According to PBE+D3(BJ), a sheet of CuScAsCl (R3m) (2 layers) (remark: doubtful) has a work function Φ of 3.7 eV.